First-principles data

Formula	System	Method	Remark	Result
Mg-doped monoclinic ZrO<sub>2</sub> (P21/c) with Mg on 3.12% of cation sites and charge-compensating vacancies on 1.56% of O sites	unstressed, disorder represented by a single Zr<sub>31</sub>MgO<sub>63</sub> quasirandom cell	HSE06 on r²SCAN+rVV10 geometries	not checked against measurements	highest occupied level relative to that of the polar Pca2_1 phase, aligned at the anions 0.00 eV; ΔE<sub>C</sub> relative to the polar Pca21 phase (aligned at the anions) -0.04 eV
freestanding Hf<sub>0.5</sub>Zr<sub>0.5</sub>O<sub>2</sub> membrane with (111) faces and 5 cation layers, derived from the polar oIII polymorph (Pca2_1)	polar c axis, layer-by-layer Hf/Zr ordering, OH⁻ and H⁺ adsorbed on the positive and negative faces respectively, each at 1 per 45 Å²	r²SCAN+rVV10	not checked against measurements	layer-averaged bond length for cation layer 1 (layer 1 at the positive polar face) 2.140 angstrom; layer-averaged bond length for cation layer 2 (layer 1 at the positive polar face) 2.139 angstrom; layer-averaged bond length for cation layer 3 (layer 1 at the positive polar face) 2.140 angstrom; layer-averaged bond length for cation layer 4 (layer 1 at the positive polar face) 2.139 angstrom; layer-averaged bond length for cation layer 5 (layer 1 at the positive polar face) 2.119 angstrom